OH-covered a-SiO₂ with 4.1 OH nm⁻², reaction O-H* + (O)2AlEt* → (O)3Al* + C2H6 (later ligand exchange; following O-H* + AlEt3 → O-AlEt2* + C2H6 and then O-H* + O-AlEt2* → (O)2AlEt* + C2H6; the grafted Al is bonded to two O of the surface), 1.45 nm² supercell; transition-state theory on rev-vdW-DF2//r2SCAN+rVV10 (remark: r2SCAN+rVV10 missed its lab check on barriers; may be largely strain; one patch of a glass that a learned potential made); log₁₀ of the first-order rate constant for barrier crossing at 100 °C, in s⁻¹ -4.8; log₁₀ of the first-order rate constant for barrier crossing at 200 °C, in s⁻¹ -1.2; log₁₀ of the first-order rate constant for barrier crossing at 300 °C, in s⁻¹ 1.2; log₁₀ of the first-order rate constant for barrier crossing at 400 °C, in s⁻¹ 2.9
Si(111) with one H on each top Si atom, etch step (*Si)2SiF2 + HF(g) + H2O(g) → (*Si)SiF3 + *SiH + H2O(g) (HF breaking the Si-Si back bond, with H2O as the proton's relay; once the site has reacted with 1 HF), 1.15 nm² supercell; transition-state theory on r2SCAN+rVV10 (remark: this method missed its lab check on barriers; a lower path may exist); log10(k/s⁻¹) from the adsorbed state at 25 °C -9.7; log10(k/s⁻¹) from the adsorbed state at 250 °C -1.1; log10(k/s⁻¹) from the adsorbed state at 600 °C 3.6
clean strained-Ge (001) surface (2×1, +1.5% in-plane strain), reaction BH3(g) → BH2* + H* (dissociative adsorption) at the two atoms of one dimer (bare Ge and bare Ge), 2.64 nm² supercell; transition-state theory on rev-vdW-DF2//r2SCAN+rVV10 (remark: r2SCAN+rVV10 missed its lab check on barriers); log10(k/s⁻¹) from the adsorbed state at 300 °C 11.6; log10(k/s⁻¹) from the adsorbed state at 400 °C 11.9; log10(k/s⁻¹) from the adsorbed state at 500 °C 12.0
Si(001)-2x1:H, reaction SiHCl(g) + H* → SiH2Cl* (insertion in a surface bond) at a surface Ge atom next to Ge, 2.36 nm² supercell; transition-state theory on ωB97M-V//r2SCAN+rVV10 with a CCSD(T) cluster correction (remark: not checked against measurements; a lower path may exist); log10(k/s⁻¹) from the adsorbed state at 800 °C 12.2; log10(k/s⁻¹) from the adsorbed state at 1000 °C 12.4
α-Al₂O₃(0001), hydroxylated, 15.3 bridging OH groups/nm², reaction O-H* + O-WF5* → (O)2WF4* + HF (later ligand exchange; following O-H* + WF6 → O-WF5* + HF; the grafted W is bonded to one O of the surface), 1.37 nm² supercell; transition-state theory on ωB97M-V//r2SCAN+rVV10 (remark: r2SCAN+rVV10 missed its lab check on barriers); log₁₀ of the first-order rate constant for barrier crossing at 100 °C, in s⁻¹ -5.6; log₁₀ of the first-order rate constant for barrier crossing at 200 °C, in s⁻¹ -2.0; log₁₀ of the first-order rate constant for barrier crossing at 300 °C, in s⁻¹ 0.3; log₁₀ of the first-order rate constant for barrier crossing at 400 °C, in s⁻¹ 1.9
α-AlF₃ (112̄0) surface, ligand transfer F* + TiCl4 → Cl* + TiFCl3, which hands Cl to a top Al atom (originally bonded to 5 F), 1.39 nm² supercell; transition-state theory on r2SCAN+rVV10 (remark: this method missed its lab check on barriers; a higher saddle may lie on the way; a ligand has nearly transferred in the adsorbed state; a lower path may exist; the products lie above the transition state); log10(k/s⁻¹) from the adsorbed state at 150 °C 7.4; log10(k/s⁻¹) from the adsorbed state at 250 °C 8.2; log10(k/s⁻¹) from the adsorbed state at 350 °C 8.8
H-covered Ge(001)-2×1 with one C atom in place of the first atom's dimer partner, reaction H* + H* → H2(g) (recombinative desorption) at neighbouring atoms of two dimers in one row (Ge-H and Ge-H), 2.56 nm² supercell; transition-state theory on HSE06-D3(BJ)//r2SCAN+rVV10 with a ωB97M-V cluster correction (remark: r2SCAN+rVV10 missed its lab check on barriers); log₁₀ of the first-order rate constant for barrier crossing at 300 °C, in s⁻¹ -6.1; log₁₀ of the first-order rate constant for barrier crossing at 400 °C, in s⁻¹ -3.2; log₁₀ of the first-order rate constant for barrier crossing at 500 °C, in s⁻¹ -1.1
4H-polytype SiC, (0001̄) surface with bilayer steps, remaining dangling bonds terminated by H, reaction SiH2Cl* + H* → SiH2* + HCl(g) (elimination from an adsorbed fragment; the group's Cl leaves with the other site's H, and its Si atom bonds to that site) at two neighbouring atoms of a step's edge (Si-SiH2Cl and Si-H), 2.62 nm² supercell; transition-state theory on ωB97M-V//r2SCAN+rVV10 (remark: not checked against measurements); log₁₀ of the first-order rate constant for barrier crossing at 1100 °C, in s⁻¹ 3.0; log₁₀ of the first-order rate constant for barrier crossing at 1350 °C, in s⁻¹ 4.6; log₁₀ of the first-order rate constant for barrier crossing at 1600 °C, in s⁻¹ 5.8
β-Si₃N₄(0001) surface with 6.0 NH₂/nm² and 6.0 NH/nm², reaction N-Hf(NH2)(NEtMe)2* + NH3 → N-Hf(NH2)2(NEtMe)* + HNEtMe (co-reactant's ligand exchange; following N-H* + Hf(NEtMe)4 → N-Hf(NEtMe)3* + HNEtMe and then N-Hf(NEtMe)3* + NH3 → N-Hf(NH2)(NEtMe)2* + HNEtMe; the grafted Hf is bonded to one NH and one NH2 of the surface), 1.50 nm² supercell; transition-state theory on rev-vdW-DF2//r2SCAN+rVV10 (remark: r2SCAN+rVV10 missed its lab check on barriers; the products lie above the transition state); log10(k/s⁻¹) from the adsorbed state at 300 °C 6.4; log10(k/s⁻¹) from the adsorbed state at 400 °C 7.3
clean GaN(0001) with N adatoms, reaction 2 N (adatoms) → N2(g) (desorption of a group V dimer) at two adatoms in neighbouring hollows (bare N and bare N), not counting the cost of moving one adatom there from the 2×2 pattern, 1.05 nm² cell; transition-state theory on HSE06-D3(BJ)//r2SCAN+rVV10 (remark: not checked against measurements; a spin crossing wasn't calculated; its electronic state is in doubt); log₁₀ of the first-order rate constant for barrier crossing at 700 °C, in s⁻¹ -1.0; log₁₀ of the first-order rate constant for barrier crossing at 900 °C, in s⁻¹ 1.5; log₁₀ of the first-order rate constant for barrier crossing at 1100 °C, in s⁻¹ 3.3
H-covered silicon (001) surface with 2×1 periodicity, apart from the reaction site, containing one subsurface Ga atom just under the reaction site, reaction SiH2Cl2(g) → SiH2Cl* + Cl* (dissociative adsorption) at the two atoms of one dimer (bare Si and bare Si), 2.36 nm² supercell; transition-state theory on HSE06-D3(BJ)//r2SCAN+rVV10 (remark: r2SCAN+rVV10 missed its lab check on barriers); log10(k/s⁻¹) from the adsorbed state at 800 °C 9.7; log10(k/s⁻¹) from the adsorbed state at 1000 °C 10.1
clean GaN (112̄0), reaction Zn (adatom) + Ga (top layer) → Zn (top layer) + Ga (adatom) (an adatom's exchange into the top layer), 1.14 nm² supercell; transition-state theory on HSE06-D3(BJ)//r2SCAN+rVV10 (remark: not checked against measurements); log₁₀ of the first-order rate constant for barrier crossing at 700 °C, in s⁻¹ 3.0; log₁₀ of the first-order rate constant for barrier crossing at 900 °C, in s⁻¹ 4.7; log₁₀ of the first-order rate constant for barrier crossing at 1100 °C, in s⁻¹ 6.0
clean rhodium (111) surface, reaction Co(C5H5)(CO)* → Co(C5H5)* + CO* (further dissociation; following CoCp(CO)2 → Co(C5H5)(CO)* + CO*; the grafted Co is bonded to three Rh of the surface), 0.99 nm² supercell; transition-state theory on r2SCAN+rVV10 (remark: not checked against measurements; r2SCAN+rVV10's magnetism here may be an artefact); log₁₀ of the first-order rate constant for barrier crossing at 100 °C, in s⁻¹ 10.2; log₁₀ of the first-order rate constant for barrier crossing at 200 °C, in s⁻¹ 11.0; log₁₀ of the first-order rate constant for barrier crossing at 300 °C, in s⁻¹ 11.5; log₁₀ of the first-order rate constant for barrier crossing at 400 °C, in s⁻¹ 11.8
clean Si(001)-2×1 with a single Sn atom immediately beneath the site, reaction AsH3(g) → AsH2* + H* (dissociative adsorption) at the two atoms of one dimer (bare Si and bare Si), 2.36 nm² supercell; transition-state theory on rev-vdW-DF2//r2SCAN+rVV10 (remark: r2SCAN+rVV10 missed its lab check on barriers; the adsorbed state is at another site); log10(k/s⁻¹) from the adsorbed state at 400 °C 8.4; log10(k/s⁻¹) from the adsorbed state at 600 °C 9.4; log10(k/s⁻¹) from the adsorbed state at 800 °C 10.0; log10(k/s⁻¹) from the adsorbed state at 1000 °C 10.4
bare Mo(110), reaction Et* → CH2=CH2* + H* (ligand's decomposition on a metal; following C2H6 → Et* + H), 1.12 nm² cell; transition-state theory on rev-vdW-DF2//r2SCAN+rVV10; log₁₀ of the first-order rate constant for barrier crossing at 100 °C, in s⁻¹ 10.6; log₁₀ of the first-order rate constant for barrier crossing at 200 °C, in s⁻¹ 11.1; log₁₀ of the first-order rate constant for barrier crossing at 300 °C, in s⁻¹ 11.5; log₁₀ of the first-order rate constant for barrier crossing at 400 °C, in s⁻¹ 11.8
hydroxylated anatase TiO2(001), with 4.7 terminal OH per nm², reaction O-H* + HfCl4 → O-HfCl3* + HCl (first ligand exchange), 1.28 nm² cell; transition-state theory on HSE06-D3(BJ)//r2SCAN+rVV10 (remark: r2SCAN+rVV10 missed its lab check on barriers; a lower path may exist); log10(k/s⁻¹) from the adsorbed state at 100 °C 4.5; log10(k/s⁻¹) from the adsorbed state at 200 °C 6.3; log10(k/s⁻¹) from the adsorbed state at 300 °C 7.4; log10(k/s⁻¹) from the adsorbed state at 400 °C 8.2